Computed values

Compound, Space group, Case, Theory, DOS within ~0.2 eV of E_F [states/eV per atom]
NbNi4P2, P42/mnm, "(001) surface, 5.3 Å film", HSE06 hybrid DFT, 0.481